galena (PbS) [Fm-3m], interstitial Au by HSE06 => distance between Au and its nearest neighbor S in the +1 charge state 2.31 Å